Computed values

Compound; Space group; Method; Magnetic moment [μB per atom]
MoTa2O8; Cmcm; r2SCAN+rVV10; 0.00